{"formula": "HgZn4S5", "sg": "I-4", "xc": "r2SCAN+rVV10", "volume per atom [Å³ per atom]": 20.4}
{"formula": "KCaCl3", "sg": "R3c", "xc": "DFT (r2SCAN)", "net magnetic moment μ [μB per atom]": 0.00}